Computed values

harmonic transition-state theory on optB88-vdW//rev-vdW-DF2 gives the elementary step CHCOH* + * → CCOH* + H* on Ru(10-15) (remark: the same calculation in rev-vdW-DF2 missed its lab check on barriers) a decadic logarithm of the forward rate coefficient in s⁻¹ at 200 °C of 11.8, a decadic logarithm of the forward rate coefficient in s⁻¹ at 300 °C of 12.1, a decadic logarithm of the forward rate coefficient in s⁻¹ at 400 °C of 12.3, a base-10 logarithm of the per-site reverse rate constant in s⁻¹ at 300 °C and unit coverages of 6.9 and a reactive sticking coefficient at 300 °C (log10) of 0.0.